DFT results

PdAu, (11-20) film, about 8 Å thick, with Zn for the outermost Au
functional: PBE
density of states within about 0.2 eV of the Fermi level: 0.450 states/eV per atom

MoRuGe₂ in P2₁, (100) face, film thickness 14.7 Å
functional: PBEsol
density of states within about 0.2 eV of the Fermi level: 0.741 states/eV per atom

CuAl₃ in C2/m, (010) face, film thickness 5.6 Å
functional: PBEsol
density of states within about 0.2 eV of the Fermi level: 0.400 states/eV per atom

HfTiN in Pmn2₁, (100) face, film thickness 7.9 Å
functional: BLYP
density of states within about 0.2 eV of the Fermi level: 0.836 states/eV per atom

SnSiGe₂ in R3m
functional: PBE+D3(BJ)
remark: doubtful
density of states within about 0.2 eV of the Fermi level: 0.038 states/eV per atom

TiP in P63/mmc, (11-20) surface, 3.5 Å film
functional: PBEsol
density of states within about 0.2 eV of the Fermi level: 0.578 states/eV per atom

ZrSi₂ in Cmcm, (001) face, film thickness 9.1 Å
functional: PBEsol
density of states within about 0.2 eV of the Fermi level: 0.323 states/eV per atom

SnGe in P63mc
functional: PBE
remark: doubtful
density of states within about 0.2 eV of the Fermi level: 0.025 states/eV per atom

Ga₂Te₃ in R3̄m
functional: PBEsol
density of states within about 0.2 eV of the Fermi level: 0.343 states/eV per atom

rocksalt HfN, (001) face, film thickness 6.7 Å
functional: PBEsol
density of states within about 0.2 eV of the Fermi level: 0.310 states/eV per atom

Ti₂CN in Pmmn, (100) face, film thickness 4.5 Å
functional: PBEsol
density of states within about 0.2 eV of the Fermi level: 0.436 states/eV per atom

ThPt2Si2 in P4/nmm
functional: LDA
density of states within about 0.2 eV of the Fermi level: 0.333 states/eV per atom

HfZr₃N₄ in Imm2, (100) face, film thickness 6.3 Å
functional: PBEsol
density of states within about 0.2 eV of the Fermi level: 0.632 states/eV per atom

HfCoNiSi₂ in I4̄m2, (100) face, film thickness 3.7 Å
functional: PBE
density of states within about 0.2 eV of the Fermi level: 0.581 states/eV per atom

hexagonal close-packed Mn, (0001) face, film thickness 16.1 Å
functional: LDA
remark: doubtful
density of states within about 0.2 eV of the Fermi level: 1.103 states/eV per atom

TaNbCN in Cm
functional: PBE
density of states within about 0.2 eV of the Fermi level: 0.528 states/eV per atom
mean Fermi velocity: 3.330 10⁵ m/s

anti-CdI2-type Ti₂O, (112̄0) face, film thickness 5.9 Å
functional: PBEsol
density of states within about 0.2 eV of the Fermi level: 1.008 states/eV per atom

WIrO₄ in P2₁/c, (001) face, film thickness 5.2 Å
functional: r2SCAN
density of states within about 0.2 eV of the Fermi level: 0.567 states/eV per atom

AgCu₂AuSn₂ in I4mm, (100) face, film thickness 4.1 Å
functional: PBEsol
density of states within about 0.2 eV of the Fermi level: 0.431 states/eV per atom

Co2Al in P-3m1, (11-20) surface, 7.9 Å film
functional: PBEsol
density of states within about 0.2 eV of the Fermi level: 1.089 states/eV per atom
spin polarisation near the Fermi level: -53.96 %
largest spin moment on one atom: 1.800 μB

Hf₂Pd in I4/mmm, (110) face, film thickness 6.9 Å
functional: PBEsol
remark: doubtful
density of states within about 0.2 eV of the Fermi level: 1.189 states/eV per atom

ZrTaC₂ in P4/mmm, (110) face, film thickness 6.9 Å
functional: PBEsol
density of states within about 0.2 eV of the Fermi level: 0.280 states/eV per atom

PtPd₂ in I4/mmm, (001) face, film thickness 5.9 Å
functional: PBE
density of states within about 0.2 eV of the Fermi level: 2.242 states/eV per atom

B20 NiSi in P2₁3
functional: WC
density of states within about 0.2 eV of the Fermi level: 0.346 states/eV per atom